Computed values

Crystal	Symmetry	Method	Remark	Energy of formation [eV/atom]
HfVSeTe3	Pm	HSE06	doubtful: it includes the strain energy of another functional's geometry	-0.88
SnSc₅Te₄	I4/m	OFR2	doubtful: it includes the strain energy of another functional's geometry	-1.13
Co₂Ru₂NbTa	Imm2	r2SCAN+rVV10	-	-0.05
Sc₄AlC₂Pb	P6̄m2	r2SCAN	-	-0.69
In₃Cu₃Pd₂	P6̄2m	rev-vdW-DF2	doubtful: it includes the strain energy of another functional's geometry	-0.15
GaLuB₂O₆	R3̄	r2SCAN	-	-2.86
Ru3Mo3Ni2	P4mm	r2SCAN	-	0.08
SiSn	Fm3̄m	PBEsol	-	0.26